DFT results

Within r2SCAN meta-GGA, Hf5TiC6 (space group C2/m) is found to have a magnetization M of 0.00 μB per atom.
Within DD-r2SCANH with spin-orbit coupling, tetragonal Ba1 Ca1 O6 Ti2 (space group I4mm) is found to have a minimum direct energy gap less the fundamental gap with the dielectric-dependent hybrid DD-r²SCANH of 0.00 eV.
Within r2SCAN+rVV10, monoclinic In2 Se3 Zr1 (space group P2_1/m) is found to have a ΔEf of -0.96 eV atom⁻¹.
Fe3P (space group Fm-3m) was studied in r2SCAN meta-GGA, where its modulus of rigidity equals 67 GPa and its modulus of elasticity in tension equals 180 GPa.
In3S4 (space group P-43m) was studied in r2SCAN+rVV10, where its reflectance contrast between polarisations at 633 nm equals 0 points, its mean interband contribution to Im ε between 800 and 2500 nm equals 0.5, its average C_abs/V of a small sphere in water (λ = 700–1350 nm) equals 19.0 μm² per μm³ and its average C_abs/V of a small sphere in water (λ = 400–700 nm) equals 2.0 μm² per μm³.
Within r2SCAN meta-GGA, orthorhombic Bi2 La5 Sn2 (space group Cmce) is found to have a B0 of 48 GPa.
orthorhombic Au1 Sc2 (space group Pnma) (element: Au) was studied in PBEsol, harmonic, where its 1D u_rms (Au, 298 K, PBEsol) equals 0.093 Å.
hexagonal Ga3 Pu2 Zn1 (space group P6/mmm) was studied in r2SCAN meta-GGA, where its ρ equals 10.39 g/cm^3, its formation energy with respect to competing phases equals 3 meV atom⁻¹, its E_coh per atom equals 3.25 eV atom⁻¹ and its Fermi-level density of states equals 1.08 per eV per atom.
Within HSE06 hybrid DFT, orthorhombic O4 Sn1 Zn2 (space group Pnma) is found to have a magnetization M of 0.00 μB per atom.
A (111)-oriented surface of cubic Mn (space group Im-3m) was studied in r2SCAN meta-GGA, where its surface formation energy equals 1.75 J m⁻².
Within r2SCAN meta-GGA, orthorhombic N6 Y1 Zr4 (space group Cmcm) is found to have a lowest plasma energy ħω_p over all polarisations of 1.39 eV, a principal plasma energy ratio ħω_p,mid/ħω_p,max of 0.40, a flat-surface solar absorptance of 66 %, a visible light transmittance of a film 10 nm thick of 83 %, a LSPR quality factor −ε′/ε″ (λ = 633 nm) of 0.00 and a reflectance at 633 nm of 15 %.
Within r2SCAN meta-GGA, a (010)-oriented surface of orthorhombic B4 Ta1 Tm1 (space group Pbam) is found to have an E_vac − EF of 4.55 eV.
monoclinic In1 Na3 O3 (space group P2_1/c) was studied in TASK, where its excess of the minimum direct energy gap over Eg (DFT, TASK functional) equals 0.00 eV.
Within r2SCAN meta-GGA, tetragonal Ba2 Cu2 La1 O8 Ta1 (space group P4/mmm) is found to have a largest atomic magnetic moment of 0.51 Bohr magnetons, a net magnetization of 0.00 T and a ferromagnetic stabilization energy relative to the lowest competing magnetic order of -74 meV per magnetic atom.
Within r2SCAN meta-GGA, orthorhombic Mo3 Nb1 (space group Immm) is found to have a B0 of 248 GPa.
Within r2SCAN+U, β′-LiNiPO4 is found to have a magnetization M of 0.00 μB per atom.
hexagonal As1 Ga1 O1 Sr1 (space group P6_3mc) (temperature: 300) was studied in HSE06 hybrid DFT, where its phonon thermal conductivity in the direction of highest conductivity at 300 K from HSE06 Boltzmann transport calculations equals 10.13 W/(m·K), its κL,avg (300 K, isotopically pure, BTE, HSE06) equals 8.33 W/(m·K), its four-phonon scattering rate normalized to the total rate for heat-carrying phonons at 300 K (BTE at the HSE06 level) equals 9.7 %, its thermal-conductivity-weighted median phonon mean free path at 300 K from HSE06 BTE calculations equals 28.2 nm, its HSE06 lattice thermal conductivity in the a direction at 300 K from the phonon BTE equals 10.13 W/(m·K) and its BTE-calculated LTC along the b axis at 300 K using HSE06 equals 10.13 W/(m·K).
orthorhombic La1 Pt1 Si2 (space group Cmcm) was studied in G0W0 from r2SCAN, where its inelastic lifetime τ of 2 eV electrons in the G0W0 approximation equals 18.7 fs, its single-shot GW inelastic MFP of excited electrons at 2 eV equals 4.3 nm, its single-shot GW inelastic MFP of excited electrons at 5 eV equals 0.9 nm, its τh at 2 eV (G₀W₀) equals 7.0 fs and its hole IMFP at 2 eV (G0W0) equals 2.43 nm.
Within the Bethe-Salpeter equation (on r2SCAN's bands), rhombohedral B2 O6 Sr1 Ti1 (space group R-3) is found to have a Bethe-Salpeter binding energy Eb of the first singlet exciton of 1.377 eV, a singlet–triplet energy gap ΔEST of 169.6 meV, a polarization-maximized oscillator strength of the lowest bright excitonic transition of 0.8 per nm³, a total oscillator strength of the lowest bright exciton of 0.55 per nm³, an offset above S1 of the lowest singlet exciton that is not optically dark of 46 meV and a splitting between the lowest singlet and the lowest bright exciton of 61 meV.
Within r2SCAN meta-GGA, a (102)-oriented surface of tetragonal Cs1 H4 N2 O2 P1 (space group P4_32_12) is found to have a surface formation energy of 0.22 J m⁻².
monoclinic As1 Be2 Ge2 P3 (space group C2) was studied in HSE06 hybrid DFT, where its theoretical bandgap equals 1.46 eV.
D022 NbAl3 was studied in r2SCAN+rVV10, where its ρ equals 4.60 g/cm^3, its formation energy with respect to competing phases equals -79 meV atom⁻¹, its E_coh per atom equals 4.98 eV atom⁻¹ and its Fermi-level density of states equals 0.13 per eV per atom. As measured, NbAl3 (DO22, I4/mmm) has a density of 4.5 g/cm³ (approximate).
Within r2SCAN+rVV10, tetragonal Bi1 H1 Sr1 Zn1 (space group P4/nmm) is found to have a ΔEf of -0.55 eV atom⁻¹.
Within DFT (PBEsol), cubic Ge3 Y4 (space group I-43d) is found to have a mean atomic volume of 23.8 Å³/atom.